{"formula": "LaTe(100) (Fm-3m)/ZnO(10-10) (P63mc)", "xc": "r2SCAN+rVV10 with HSE06 band edges", "remark": "this method failed a lab check: a barrier's change between two metals on one substrate", "electron barrier [eV]": -0.33, "hole barrier [eV]": 2.85}
{"formula": "Er3Si5 contact on Si(110), with Ti segregation", "xc": "DFT-r2SCAN", "interface energy [J/m²]": 0.08}
{"formula": "Pm-3m CuAu3(100) on Pa-3 SrN2O6(100)", "xc": "r2SCAN+rVV10 with HSE06 band edges", "remark": "this method failed a lab check: a barrier's change between two metals on one substrate", "electron barrier [eV]": 1.14, "hole barrier [eV]": 4.64}
{"formula": "ScAs on β-Ga2O3(001)", "xc": "DFT-r2SCAN", "interface energy [J/m²]": -1.41}
{"formula": "I4/mcm TiSb2(112) on Pnma GeSe(100)", "xc": "r2SCAN+rVV10", "shortest distance across [Å]": 2.63, "interface dipole [eV]": 0.43}
{"formula": "F-43m CdSe(110) on Fm-3m NaI(100)", "xc": "r2SCAN+rVV10", "work of separation [J/m²]": 0.19, "shortest distance across [Å]": 3.06, "interface dipole [eV]": 0.59}
{"formula": "NbN(100) (Fm-3m)/YScO3(001) (Pnma)", "xc": "r2SCAN+rVV10 with HSE06 band edges", "remark": "this method failed a lab check: a barrier's change between two metals on one substrate", "electron barrier [eV]": 2.22, "hole barrier [eV]": 4.09}
{"formula": "Ga(111) (Cmce)/GeTe(11-20) (R3m) interface", "xc": "r2SCAN+rVV10", "remark": "this method failed a lab check: work of separation", "work of separation [J/m²]": 0.94}
{"formula": "Ti2Ga contact on 4H-SiC(0001)", "xc": "DFT-r2SCAN", "interface energy [J/m²]": 1.40}
{"formula": "InxGa1−xP (x = 0.4375)–GaAs1−xPx (x = 0.125) heterointerface, strained to GaAs (001)", "xc": "HSE06 with spin–orbit coupling", "electron barrier from the first layer into the second [eV]": -0.127, "hole barrier from the first layer into the second [eV]": -0.427, "calculated first layer's gap [eV]": 1.955, "calculated second layer's gap [eV]": 1.401}
{"formula": "a-Ta0.9Zn0.1O2.35/4H-SiC insulator-semiconductor interface", "xc": "DFT-r2SCAN", "remark": "a learned potential made the glass", "insulator density [g/cm³]": 6.752, "insulator's optical permittivity": 3.894}
{"formula": "Au(001)/AlN(10−10) (wurtzite type)", "xc": "r2SCAN+rVV10", "remark": "this method failed its lab check", "work of separation [J/m²]": 1.84, "work of adhesion (at most twice the metal's surface energy) [J/m²]": 1.84, "contact angle [degrees]": 71}